{"compound": "ZrTa₅C₅", "space_group": "No. 12", "method": "r²SCAN", "interband ε2 (3 eV)": 13, "interband ε2 (5 eV)": 11}
{"compound": "Hf₂ZrNi₂Pd₂As₄", "space_group": "No. 6", "method": "r²SCAN", "states at Fermi level with spin-orbit coupling [per eV per atom]": 0.11}
{"compound": "Co₂Ni₅Rh₅", "space_group": "No. 12", "method": "r²SCAN", "resistivity times mean free path along worst axis [×10⁻¹⁶ Ω m²]": 11.0, "spin polarisation of current [%]": 31}
{"compound": "Co₂NiAlC", "space_group": "No. 123", "method": "r²SCAN", "largest spin moment within a sphere [μB]": 0.94, "mean spin splitting in the top 1 eV of filled states [eV]": 0.295, "mean spin splitting in the bottom 1 eV of empty states [eV]": 0.33, "largest spin polarisation of a current [%]": 5, "best other order less best altermagnet [meV per magnetic atom]": 0.0}